Computed values

Q: What does DFT-r2SCAN give for CrMnCoSi [F-43m]?
A: The net magnetization is 2.00 μB per atom.

Q: What does DFT-PBEsol give for the (110) surface of MnFe2CoPt2 [P4mm] (7.4 Å film)?
A: The net magnetization is 1.45 μB per atom.

Task: estimate the DFT-HSE06 result for a slab model of the (010) surface of Hf₄O (about 14 Å thick, with Ti for the outermost Hf).
Answer: net magnetization 0.31 μB per atom

Task: estimate the vdW-DF2 result for a sheet of TiMnSe4 [C2/m] (2 layers).
Answer: net magnetization 0.47 μB per atom

Q: What does DFT-r2SCAN give for the (11-20) surface of Pt₃Ni₅ [R3m] (4.0 Å film)?
A: The net magnetization is 0.78 μB per atom.

Q: What does HSE03 give for the (110) surface of MnRh₅In₄ [P4/mmm] (4.5 Å film)?
A: The net magnetization is 0.53 μB per atom.

Q: What does LDA+SOC give for the (001) surface of VO [P4/nmm] (8.9 Å film)?
A: The net magnetization is 0.18 μB per atom.

Q: What does BEEF-vdW give for the (010) surface of Sc₆IrCo₅ [Cmmm] (6.6 Å film) (remark: doubtful)?
A: The net magnetization is 0.14 μB per atom.

Task: estimate the DFT-r2SCAN result for Mo2Ru3Co [Cm].
Answer: net magnetization 0.26 μB per atom

Q: What does DFT (LDA) give for Mn₃Fe₈Si₅ [Pm-3m]?
A: The net magnetization is 0.56 μB per atom.

Q: What does DFT-r2SCAN give for the (110) surface of Cs2MnCl6 [Fm-3m] (7.2 Å film)?
A: The net magnetization is 0.33 μB per atom.

Task: estimate the DFT-HSE06 result for the (10-10) surface of Zr3CoAl3Sn2 [P-62m] (18.1 Å film).
Answer: net magnetization 0.13 μB per atom